Crystal, Space group, Theory, Calculated VBM–CBM gap [eV]
Sr3P2, #164, HSE06, 1.19